Relaxed structures from a DFT study of these cases:
- an O vacancy with 2 N in place of 2 O beside it near the interface of Al2O3 on As-terminated In0.5Ga0.5As(001)
- an O vacancy near the interface of Al2O3 on As-terminated In0.5Ga0.5As(001)

They can include metastable forms and reference structures, such as a clean host or a free molecule. Learned potentials proposed many of the starting structures, and made any amorphous part.

A periodic cell (Al58As56Ga24H4In24N2O78, charge -2), relaxed in HSE06:
246
Lattice="11.849 0 0 0 11.7451 0 -0.5169 -0.4714 31.2563" pbc="T T T"
As 0.923 0.728 0.23
As 4.148 4.733 0.214
As 7.965 2.08 0.254
As 8.118 7.737 0.277
As 10.651 4.824 0.414
H 5.247 5.763 0.419
As 0.659 6.489 0.505
As 3.451 9.318 0.63
As 9.596 9.689 0.644
In 5.795 8.722 1.533
In 11.814 2.748 1.568
Ga 2.658 11.455 1.588
Ga 8.527 0.004 1.738
In 5.727 2.941 1.66
Ga 2.628 5.718 1.904
Ga 9.006 5.932 1.868
In 11.695 8.606 1.872
As 4.128 1.296 3
As 10.099 1.375 3.111
As 7.389 4.401 3.111
As 4.203 7.193 3.177
As 7.255 10.168 3.201
As 1.426 4.11 3.298
As 1.402 10.121 3.296
As 10.155 7.279 3.513
Ga 8.705 2.82 4.577
In 5.674 11.661 4.638
Ga 2.867 2.711 4.667
In 5.731 5.716 4.687
Ga 2.824 8.633 4.672
In 11.606 11.609 4.665
In 11.736 5.64 4.778
Ga 8.663 8.745 4.762
As 1.444 1.277 6.122
As 7.341 1.349 6.08
As 4.155 10.139 6.14
As 4.199 4.187 6.154
As 10.051 4.214 6.158
As 1.476 7.172 6.168
As 7.306 7.214 6.161
As 10.066 10.165 6.197
Ga 8.697 -0.104 7.603
In 5.79 2.76 7.65
In 11.705 2.759 7.598
Ga 2.824 5.681 7.6
Ga 8.7 5.736 7.605
In 11.691 8.644 7.619
In 5.744 8.688 7.648
Ga 2.788 11.57 7.627
As 4.181 1.281 9.096
As 10.1 1.306 9.064
As 1.442 4.243 9.063
As 7.357 4.272 9.097
As 4.172 7.148 9.064
As 10.08 7.182 9.083
As 1.435 10.106 9.098
As 7.363 10.163 9.083
Ga 2.818 2.78 10.537
Ga 8.757 2.792 10.522
In 11.663 5.678 10.544
Ga 2.803 8.589 10.539
In -0.163 -0.158 10.561
In 5.793 -0.15 10.61
In 5.739 5.714 10.592
Ga 8.726 8.687 10.563
As 1.416 1.361 11.988
As 7.409 1.376 12.022
As 10.117 4.179 12.034
As 1.409 7.13 11.993
As 7.345 7.202 12.01
As 4.228 10.017 11.971
As 10.115 10.134 12.047
As 4.184 4.196 12.06
Ga 2.84 -0.188 13.285
Ga 8.703 5.675 13.413
Ga 8.799 -0.049 13.51
Ga 2.729 5.631 13.484
In -0.152 8.604 13.502
In -0.139 2.766 13.612
In 5.861 2.809 13.591
In 5.795 8.623 13.603
As 4.196 1.199 14.771
As 1.469 10.203 14.768
As 4.067 7.089 14.912
As 10.03 7.089 14.873
As 7.45 10.232 14.909
As 1.423 4.224 15.12
As 7.389 4.39 15.072
As 10.155 1.331 15.159
Ga 2.9 8.837 16.25
Ga 8.801 8.698 16.327
Ga 2.82 2.481 16.386
In 5.65 11.495 16.392
In 11.573 5.737 16.521
Ga 8.805 2.971 16.575
In 5.559 5.69 16.57
In -0.045 11.471 16.559
As 0.791 7.962 17.464
As 6.662 7.873 17.59
As 2.172 0.486 17.705
As 4.581 3.527 17.68
H 8.429 0.336 17.767
As 7.319 1.376 17.759
As 4.72 9.517 17.835
As 10.684 9.444 17.867
As 10.073 4.554 18.328
H 1.125 7.695 18.914
Al 3.121 4.009 19.459
O 9.688 -0.159 19.72
O 0.052 2 19.828
O 1.518 4.693 19.873
Al 1.607 1.05 19.985
Al -0.023 3.777 19.961
Al 6.979 8.012 20.039
Al 8.55 5.754 20.147
O 7.005 9.791 20.072
Al 7.418 1.808 20.187
O 4.598 0.352 20.308
Al 10.417 1.215 20.39
O 2.816 2.439 20.41
O 9.08 2.426 20.476
O 3.977 5.149 20.529
O 8.766 7.619 20.497
Al 8.391 10.789 20.477
O 6.041 2.792 20.739
Al 5.704 10.873 20.727
Al 4.463 1.936 20.833
Al 5.674 5.755 20.837
O 7.198 0.25 21.016
N 5.628 7.523 21.126
O 1.098 -0.095 21.199
Al 2.248 5.799 21.222
O 2.617 7.545 21.414
O 11.329 3.644 21.73
O 0.371 6.32 21.689
N 9.204 5.115 21.814
Al 9.799 8.394 21.784
O -0.309 8.896 21.81
O 9.157 10.064 21.914
Al 4.226 8.267 21.98
O 4.766 10.075 22.049
Al 9.276 3.277 22.071
O 10.509 1.032 22.198
Al 0.649 10.414 22.298
Al 11.016 5.321 22.445
Al 1.074 7.846 22.379
O 4.39 2.647 22.548
Al 6.154 3.322 22.492
O 6.362 5.079 22.451
O 7.759 2.52 22.659
O 2.487 5.054 22.749
Al 2.852 3.458 23.001
Al 7.967 5.95 22.968
O 1.905 9.452 23.018
Al 9.803 11.298 22.999
O 9.299 7.325 23.131
Al -0.317 2.236 23.164
O 1.415 2.557 23.333
Al 4.787 10.975 23.612
O 4.076 7.778 23.74
O 11.353 10.833 23.685
O 5.895 0.743 23.799
O 10.044 3.062 23.752
O 8.495 0.042 24.034
Al 7.462 1.493 24.062
O 1.187 7.402 24.108
O 3.542 0.528 24.16
O 11.265 5.304 24.282
O 7.07 7.046 24.313
O 6.114 3.144 24.366
O 6.133 10.016 24.4
Al 4.648 1.924 24.496
O 8.271 4.898 24.471
Al 2.56 8.613 24.523
O -0.002 1.477 24.83
O 3.316 3.297 24.767
Al 5.368 7.234 24.782
Al 8.752 7.698 24.797
O 9.013 9.369 24.904
O 3.753 9.998 24.869
Al 9.89 4.359 24.968
Al 7.727 10.446 24.989
Al 6.634 4.684 25.1
Al 1.535 2.397 25.201
Al 0.783 6.093 25.21
Al -0.145 -0.185 25.256
O 5.081 5.531 25.297
Al 2.983 -0.289 25.679
O 7.899 1.682 25.842
Al 3.597 4.677 25.857
O 2.427 5.917 25.926
O 1.285 10.775 25.88
Al 5.299 9.886 26.009
O 9.498 6.847 26.097
O 0.958 3.68 26.237
O 2.428 1.304 26.312
O 4.946 1.929 26.322
O 5.312 8.126 26.336
O 2.222 8.491 26.3
O 10.391 0.14 26.453
O 9.842 3.487 26.501
Al 9.526 1.71 26.612
O 7.027 10.366 26.629
Al 6.551 2.365 26.766
O 6.767 4.126 26.763
O 0.296 6.708 26.859
O 4.345 11.104 26.922
Al 10.605 7.527 27.239
O 11.121 9.241 27.268
Al 1.099 9.577 27.294
Al 2.116 7.026 27.402
Al 3.492 2.041 27.541
O 3.496 3.868 27.481
Al 10.622 10.845 27.913
Al 1.085 3.658 27.97
Al 5.183 7.635 28.049
O 3.799 6.543 28.229
Al 9.672 3.732 28.326
Al 7.652 10.058 28.25
O 9.366 1.954 28.395
O 6.891 2.052 28.439
Al 6.729 4.862 28.357
O 8.325 8.501 28.435
O 0.456 11.123 28.367
O 6.556 6.592 28.45
O 1.829 2.136 28.634
O 1.747 8.464 28.629
O 11.337 4.112 28.7
O 1.664 5.274 28.728
O 9.04 11.144 28.653
Al 4.732 11.231 28.667
O 8.438 4.934 28.783
O 4.686 9.161 28.816
O 4.431 1.351 28.932
O 10.346 6.779 28.855
Al 3.569 4.917 28.975
Al 8.419 6.875 29.07
O 6.53 11.202 29.06
Al 7.996 0.827 29.187
O 5.41 4.114 29.246
O 2.966 11.05 29.238
Al 1.534 0.458 29.335
Al -0.085 5.738 29.343
Al 3.028 9.277 29.565
Al 5.655 2.371 29.692
H 9.475 9.43 30.466

A periodic cell (Al58As56Ga24H4In24O81), relaxed in r2SCAN:
247
Lattice="11.849 0 0 0 11.7451 0 -0.5169 -0.4714 31.2563" pbc="T T T"
As 7.947 1.98 0.146
As 8.141 7.836 0.213
As 0.868 0.699 0.257
As 4.224 4.811 0.3
H 5.347 5.826 0.413
As 10.826 5.041 0.469
As 0.846 6.723 0.583
As 9.654 9.768 0.615
As 3.412 9.371 0.69
In 0.017 2.825 1.531
In 5.797 8.806 1.539
Ga 2.653 11.527 1.63
Ga 8.564 0.052 1.733
In 5.809 2.975 1.658
Ga 9.046 6.072 1.838
Ga 2.719 5.827 1.983
In 11.728 8.746 1.952
As 4.153 1.374 3.001
As 10.126 1.472 3.091
As 7.467 4.484 3.079
As 4.263 7.3 3.247
As 7.289 10.236 3.201
As 1.475 4.181 3.296
As 1.443 10.236 3.381
As 10.167 7.377 3.531
In 5.705 -0.002 4.635
Ga 8.755 2.913 4.575
In 11.624 -0.001 4.694
Ga 2.908 2.797 4.676
In 5.808 5.787 4.69
Ga 2.867 8.734 4.728
In -0.078 5.719 4.763
Ga 8.686 8.838 4.783
As 7.377 1.445 6.076
As 1.484 1.388 6.151
As 4.238 4.282 6.157
As 10.083 4.311 6.168
As 1.501 7.256 6.178
As 7.348 7.303 6.187
As 4.194 10.249 6.178
As 10.085 10.271 6.208
Ga 2.822 -0.063 7.649
Ga 8.723 0.001 7.608
In -0.109 2.871 7.615
In 5.827 2.856 7.65
Ga 2.861 5.777 7.599
Ga 8.741 5.834 7.618
In 11.719 8.746 7.617
In 5.781 8.783 7.666
As 4.207 1.404 9.121
As 10.121 1.416 9.076
As 1.482 4.354 9.082
As 7.391 4.372 9.109
As 4.19 7.252 9.076
As 10.107 7.291 9.099
As 1.465 10.209 9.108
As 7.399 10.27 9.101
Ga 8.788 2.902 10.528
In -0.151 5.792 10.548
Ga 2.826 8.697 10.541
In -0.135 -0.048 10.557
In 5.822 -0.037 10.611
Ga 2.847 2.903 10.557
In 5.768 5.822 10.588
Ga 8.757 8.795 10.569
As 1.45 1.466 12.001
As 7.436 1.493 12.035
As 10.145 4.297 12.046
As 1.431 7.252 12.017
As 7.372 7.311 12.021
As 4.244 10.133 11.975
As 4.191 4.348 12.094
As 10.147 10.245 12.061
Ga 2.861 -0.084 13.293
Ga 8.736 5.796 13.408
Ga 8.826 0.059 13.491
Ga 2.742 5.788 13.523
In -0.126 8.722 13.523
In -0.098 2.888 13.601
In 5.874 2.942 13.572
In 5.809 8.741 13.588
As 4.22 1.312 14.768
As 1.511 10.316 14.812
As 10.032 7.219 14.899
As 7.486 10.333 14.9
As 4.063 7.28 14.979
As 10.19 1.434 15.138
As 1.459 4.336 15.149
As 7.402 4.525 15.065
In 5.729 -0.105 16.353
Ga 2.886 2.605 16.383
Ga 8.847 8.86 16.352
Ga 2.873 8.974 16.384
Ga 8.788 3.031 16.471
In -0.239 5.879 16.5
In -0.033 -0.172 16.558
In 5.602 5.875 16.557
As 0.804 8.068 17.566
As 6.678 8.053 17.644
As 2.2 0.614 17.72
As 4.691 3.647 17.652
H 8.481 0.425 17.79
As 7.376 1.476 17.75
As 10.701 9.573 17.93
As 4.811 9.782 17.992
As 10.081 4.542 18.229
H 1.129 7.812 19.02
Al 3.124 3.919 19.338
O 1.506 4.651 19.733
O -0.012 1.982 19.848
O 6.947 5.831 19.848
O 9.657 -0.29 19.892
Al -0.096 3.769 19.856
Al 1.561 1.081 19.98
Al 8.721 5.617 19.995
Al 7.133 7.758 20.039
Al 7.409 1.726 20.183
O 7.005 9.505 20.274
Al 10.393 1.129 20.436
O 2.827 2.434 20.374
O 8.912 7.369 20.445
O 9.065 2.333 20.516
O 3.961 5.138 20.572
Al 8.363 10.562 20.565
Al 5.61 10.714 20.593
O 7.084 0.094 20.787
O 6.01 2.661 20.828
Al 2.326 5.764 20.947
Al 4.384 1.955 21.025
Al 5.598 5.723 20.977
O 2.104 7.401 21.088
O 1.138 -0.006 21.262
O 4.428 0.274 21.273
O 5.936 7.411 21.502
O 11.202 3.825 21.572
O 8.766 4.816 21.6
O -0.296 9.05 21.738
Al 10.006 7.992 21.807
O 11.371 6.653 21.985
O 9.14 9.762 21.966
Al 9.312 3.193 22.105
O 4.969 9.93 22.069
O 10.469 0.945 22.259
Al 0.954 7.868 22.294
Al 0.706 10.431 22.281
O 1.83 4.922 22.445
O 6.275 4.991 22.463
O 4.268 2.833 22.599
Al 6.17 3.22 22.59
Al -0.018 5.107 22.635
O 7.767 2.351 22.728
Al 5.412 8.472 22.838
Al 7.924 5.677 22.899
Al 9.835 11.072 22.914
Al 2.659 3.49 23.048
O 1.944 9.433 22.97
O 8.914 7.125 23.102
Al 4.401 11.321 23.083
Al 11.449 2.006 23.356
O 1.255 2.555 23.385
O 10.137 3.108 23.725
O 11.38 10.782 23.69
O 5.767 0.637 23.833
O 8.435 -0.295 23.925
O 4.222 7.605 23.875
Al 7.442 1.187 24.032
O 1.301 7.308 23.993
O 3.334 0.683 24.077
O 6.345 9.216 24.196
O 8.304 4.685 24.339
O 6.034 3.148 24.402
O -0.329 5.145 24.389
Al 2.642 8.578 24.397
Al 4.567 1.981 24.554
O 3.9 10.095 24.586
O 3.159 3.341 24.784
O 6.94 6.592 24.773
Al 7.814 10.004 24.812
Al 8.67 7.3 24.875
O -0.032 1.376 24.977
Al 9.952 4.459 25.063
O 9.094 8.94 25.093
Al 6.662 4.7 25.173
Al 5.246 6.988 25.176
Al -0.159 -0.319 25.291
Al 1.494 2.325 25.31
Al 0.839 6.173 25.262
Al 3.019 -0.319 25.618
O 4.978 5.313 25.577
O 7.882 1.54 25.742
Al 5.3 9.8 25.797
O 1.334 10.717 25.828
O 2.437 5.887 25.978
O 9.675 6.355 25.977
Al 3.478 4.537 26.067
O 2.305 8.484 26.192
O 4.879 1.942 26.336
O 10.302 -0.031 26.379
O 2.446 1.226 26.356
O 0.972 3.567 26.389
O 6.996 10.29 26.354
Al 9.502 1.587 26.55
O 9.818 3.371 26.463
O 5.202 8.123 26.498
Al 6.55 2.286 26.688
O 6.886 4.031 26.789
O 4.34 10.949 26.822
O 0.341 6.752 26.856
Al 10.565 7.401 27.217
O 11.128 9.131 27.182
Al 1.111 9.544 27.243
Al 2.132 7.079 27.385
Al 3.434 1.944 27.659
O 3.428 3.768 27.66
Al 10.578 10.701 27.851
Al 7.649 9.877 27.992
Al 0.982 3.516 28.117
O 8.377 8.284 28.083
Al 5.096 7.573 28.207
O 6.863 1.832 28.328
O 9.325 1.791 28.329
Al 9.583 3.59 28.273
O 3.683 6.482 28.32
O 0.392 11.05 28.307
Al 6.694 4.761 28.4
O 6.479 6.501 28.515
O 1.742 8.454 28.567
O 8.992 10.942 28.553
Al 4.696 11.058 28.598
O 1.784 2.003 28.705
O 11.213 3.951 28.758
O 8.415 4.841 28.811
O 10.325 6.667 28.843
O 4.434 1.178 28.936
O 1.53 5.074 28.93
O 4.606 9.101 28.937
O 6.524 10.975 28.866
Al 7.944 0.614 29.089
Al 3.376 4.875 29.116
Al 8.415 6.783 29.06
O 2.883 10.973 29.151
Al 1.453 0.34 29.349
O 5.462 3.925 29.289
Al -0.246 5.542 29.549
Al 5.701 2.197 29.636
Al 2.936 9.249 29.623
H 9.572 9.515 30.446
